Calculated properties

formula, space group, system, functional, remark, result
ZrC, P6/mmm, keeping the ZrO lattice, HSE06 hybrid DFT, -, lowest optical phonon at the zone centre (negative if imaginary) 94.23 cm⁻¹
ordered Ba0.5Sr0.5Sn0.5Ge0.5, Amm2, -, PET-OMat-S (machine-learned potential), -, lowest optical phonon at the zone centre (negative if imaginary) 62.75 cm⁻¹
Hf2TiRu3Fe3Sn3, Imm2, on the lattice of Hf2TiRu3Fe3Ge3, DFT (PBEsol), -, lowest optical phonon at the zone centre (negative if imaginary) 124.0 cm⁻¹
TaAlPt4, F-43m, -, HISS, -, lowest optical phonon at the zone centre (negative if imaginary) -111.5 cm⁻¹
Hf2Sn, I4/mmm, -, PET-OMat-S (machine-learned potential), -, lowest optical phonon at the zone centre (negative if imaginary) 136.1 cm⁻¹
KSnClI2, P21/m, -, rVV10, -, lowest optical phonon at the zone centre (negative if imaginary) 28.29 cm⁻¹
Ti5Ga, Cmmm, -, MACE-MPA-0 (machine-learned potential), -, lowest optical phonon at the zone centre (negative if imaginary) 125.5 cm⁻¹
MgHg2Te3, Cmc21, -, WC, -, lowest optical phonon at the zone centre (negative if imaginary) 24.38 cm⁻¹
Li2SnO3, Cmmm, +2.4% axial strain along [100] at fixed cross-section, r2SCAN meta-GGA, -, lowest optical phonon at the zone centre (negative if imaginary) 235.4 cm⁻¹
MgScIrGe, F-43m, -, r2SCAN meta-GGA, -, lowest optical phonon at the zone centre (negative if imaginary) 118.6 cm⁻¹; mean lattice thermal conductivity at 300 K 3.030 W/(m K); mean lattice thermal conductivity at 300 K with a single isotope of each element 3.058 W/(m K)
argyrodite Li6PO5Br, -, -, r2SCAN+D4, -, lowest optical phonon at the zone centre (negative if imaginary) 86.55 cm⁻¹; mean electronic relative permittivity 2.741; long-wavelength refractive index (mean over directions) 1.656; birefringence (extraordinary less ordinary index) 0.000
ZrTiAg, I4mm, uniaxially strained by +1% along [100], HSE06 hybrid DFT, -, lowest optical phonon at the zone centre (negative if imaginary) 123.0 cm⁻¹
Ag3AuSe2, R32, uniaxially strained by +1% along [11-20], PET-MAD-S 1.6 (machine-learned potential), -, lowest optical phonon at the zone centre (negative if imaginary) 49.50 cm⁻¹
ScAlCO, P6_3mc, uniaxially strained by -0.8% along [1-100], r2SCAN meta-GGA, -, lowest optical phonon at the zone centre (negative if imaginary) 129.4 cm⁻¹; mean lattice thermal conductivity at 300 K 29.21 W/(m K); lattice thermal conductivity across the c axis at 300 K 31.00 W/(m K); lattice thermal conductivity along the c axis at 300 K 25.63 W/(m K); mean lattice thermal conductivity at 300 K with a single isotope of each element 29.23 W/(m K)
CsKZrF6, P312, (10-10) in-plane biaxial strain of -1.5%, DFT (PBEsol), -, lowest optical phonon at the zone centre (negative if imaginary) 25.77 cm⁻¹; mean electronic relative permittivity 1.961; long-wavelength refractive index (mean over directions) 1.401
Ca2BiIO6, R3, -, AM05, doubtful: it relaxed to a cell whose proportions differ from the given one's by over 8%, lowest optical phonon at the zone centre (negative if imaginary) 71.41 cm⁻¹